First-principles data

AM05 gives Ge5Si2C (space group Cmm2) (at 8 GPa) an electronic density of states near the Fermi level (within about 0.2 eV) of 0.065 states/eV per atom.
r2SCAN-L gives Al2AuZn3 (space group R-3m) an electronic density of states near the Fermi level (within about 0.2 eV) of 0.332 states/eV per atom.
PBEsol gives SrNi2Si2 (space group I4/mmm) (-3.6% biaxial strain parallel to (001)) an electronic density of states near the Fermi level (within about 0.2 eV) of 0.600 states/eV per atom, a strain energy of 23.34 meV/atom and a ⟨σ_∥⟩ (tension positive) of -6.106 GPa.
LDA predicts that LaCuAl2Ga (space group I4mm) (+1.5% biaxial strain in the (001) plane) has an electronic density of states near the Fermi level (within about 0.2 eV) of 0.279 states/eV per atom, a strain energy of 3.197 meV/atom and a ⟨σ_∥⟩ (tension positive) of 1.980 GPa.